First-principles data

According to DFT-PBEsol, MgNb2Pt4Zn (space group R-3m) has an average volume per atom of 16 Å³/atom.
At the DFT (r2SCAN) level, Sr4Li4AsPBi2 (space group P-6m2) shows a harmonic average of the effective mass of holes over crystal directions of 0.245 m0.